First-principles data

Formula, System, Theory, Remark, Thermodynamically stable charge state for all Fermi levels in the gap of amorphous InGaZnO4 [e]
O vacancy near the amorphous SiO2/amorphous InGaZnO4 interface (model 2), 6.6 Å into the amorphous InGaZnO4 from interface 1, HISS, one site in one model; shallow levels aren't counted; the defect moves or rebonds away from this site; a lower structure may be missing, 2
Sn_Ga point defect close to the interface of amorphous Al2O3 on amorphous InGaZnO4, "0.4 Å into the amorphous InGaZnO4 from interface 2, at a site bonded to 5 O", TASK, one site in one model; shallow levels aren't counted, 1
substitutional W on an Ga site with added H near the amorphous HfO2/amorphous InGaZnO4 interface, 1.4 Å into the amorphous InGaZnO4 from interface 1, TASK, one site in one model; shallow levels aren't counted; includes a wider rearrangement of the stack, 4